Simulation summary

## amorphous hydrogenated silicon carbonitride (a-SiCN:H) containing 39 at.% hydrogen (Si<sub>36</sub>N<sub>22</sub>C<sub>28</sub>H<sub>54</sub> model), reaction Si-H + HF → Si-F + H2 of one molecule with one Si-H bond, lowest obtained in a survey of bonds of the same type
PBE0-D3(BJ) on r2SCAN+rVV10 geometries results
remark: the same calculation in r2SCAN+rVV10 missed its lab check on reaction energies; the glass is a bond-switching model
reaction energy (from the free gas and the empty glass, with the by-product removed to the gas, negative if favourable): -1.43 eV

## Ru(0001), with a quarter layer of O in hcp hollows (2×2), Cl atom (bonded to 3 Ru of the surface) of reacted TiCl4 (split into Cl3Ti (on O and Ru) and Cl (on Ru)), coverage 0.99 per nm²
RPBE ΔSCF on r2SCAN+rVV10 geometries results
remark: not checked against measurements; other products may be lower
core-level Cl 2p3/2 binding-energy shift (relative to Cl bonded to Ti in gaseous TiCl4, after adding the adsorbate-free surface's work function): -2.06 eV

## 4H-silicon carbide, oxygen atom occupying a carbon lattice site adjacent to a boron atom occupying a silicon lattice site, ground-state configuration in each charge state
HSE06 hybrid DFT results
remark: not checked against measurements
transition level above valence band (+1/0): 2.78 eV
pressure coefficient of the transition level's height above the valence band (+1/0): 5 meV/GPa
pressure coefficient of the transition level's depth below the conduction band (+1/0): -3 meV/GPa

## underdense amorphous InGaZnO<sub>4</sub> of density 5.24 g/cm³, O atom (bonded to 1 In, 1 Ga and 1 Zn at 1.80 to 2.09 Å), pristine, quenched model 6
r2SCAN meta-GGA results
remark: such values missed their lab check; a learned potential made the glass; the sign means little, as η is near 1
quadrupole coupling C_Q of ¹⁷O: 4.62 MHz
field-gradient asymmetry η: 0.94

## diamond-cubic Ge [Fd-3m], interstitial F, charge -1, no free-carrier scattering
r2SCAN + T-matrix and Boltzmann transport results
remark: this method missed its lab check on dopants that give free carriers
threshold defect concentration (lowering the lattice thermal conductivity at 300 K by 10%): 3.8e+19 cm⁻³

## pristine Co(0001), reaction [C5H7O2]* + CoCp2 → C5H5* + [C5H7O2]Co(C5H5)* (CoCp2 = bis(cyclopentadienyl)cobalt) at a full inhibitor layer of acetylacetone (enol) (bound by Hacac → C5H7O2* + ½ H2; 2.7 per nm²), 1.47 nm² supercell, gas pressure 10 Pa
transition-state theory on optB88-vdW//r2SCAN+rVV10 results
remark: not checked against measurements; a structure isn't fully relaxed; from a constrained structure, not a true saddle; the final products' energy is unknown; with estimated vibrations
log10 of the net rate per site in s⁻¹, ignoring competing reactions (150 °C): -35.2
log10 of the net rate per site in s⁻¹, ignoring competing reactions (250 °C): -28.7
log10 of the net rate per site in s⁻¹, ignoring competing reactions (350 °C): -24.3

## the gas-phase dissociation Mo(EtCp)2H2 → Mo(EtCp)H2 + EtCp
ωB97M-V//ωB97X-D3(BJ) results
remark: not checked against measurements
bond dissociation energy at 0 K: 4.91 eV

## polar o-phase (Pca21) Hf<sub>0.5</sub>Zr<sub>0.5</sub>O<sub>2</sub> containing uncompensated O vacancies at a site concentration of 1.56%, Hf<sub>16</sub>Zr<sub>16</sub>O<sub>63</sub> SQS (one configuration), (001) film strained biaxially by -2%, collective polarization reversal, anions crossing the cation planes, Pbcm-mediated
r2SCAN+rVV10 results
remark: this method missed its lab check; real films switch at far lower fields
intrinsic coercive field from the path's steepest slope (forward): 18.3 MV/cm
intrinsic coercive field from the path's steepest slope (backward): 18.2 MV/cm

## isolated system of one neutral tin atom and one neutral tantalum atom, lowest unrestricted SCF solution located
scalar-relativistic LDA results
remark: unlike r2SCAN's
net number of unpaired spins (1.6 Å apart): 1
net number of unpaired spins (2.4 Å apart): 1

## monoclinic HfO2 [P21/c], Li on Hf's site, charge -2, spin 1/2, about C1 symmetry, nucleus: O with 2 Hf at 2.14 to 2.21 Å and 1 Li at 2.18 Å, with the most spin
r2SCAN on HSE06 geometries results
remark: this charge is never the stable one; in a test radical the isotropic part was over 25% off the all-electron value
isotropic ¹⁷O hyperfine coupling a: -91.2 MHz
axial ¹⁷O hyperfine coupling b (A∥ = a + 2b): -121 MHz

## Hf–N bond cleavage in Hf(OH)<sub>3</sub>-NHHf(OH)<sub>3</sub> (a cluster model of an oxidized hafnium nitride surface) by HF in aqueous solution, 1 M etchant, 3 more waters treated explicitly, bond from the metal to the incoming group forms first
LC-ωPBE-D3(BJ)/SMD//B3LYP-D4 results
remark: this method missed its lab check; the change with temperature is unreliable; rough, as its top isn't a saddle; the metal has fewer neighbors than in many solids, so may react far more easily than its film; the metal may hold too few waters; ωB97M-V's barriers on metals are below measured ones; forms with a further bridge, which can be much lower, were left out
log10 of the Eyring rate per bond in s⁻¹ (80 °C, 1 mol/L of etchant): 6.2

## loss of one H atom from adsorbed AlH<sub>2</sub>I to the surface, forming AlHI* and H*, on Al-terminated Al<sub>3</sub>Ti(110)
harmonic transition-state theory on RPBE//rev-vdW-DF2 results
log10 of the forward rate constant in s⁻¹ (200 °C): 9.7
log10 of the forward rate constant in s⁻¹ (300 °C): 10.4
log10 of the forward rate constant in s⁻¹ (400 °C): 10.9
log10 of the backward rate constant in s⁻¹ (300 °C, per site at unit coverages): 10.9
log10 of the reaction probability per collision from the gas (300 °C): 0.0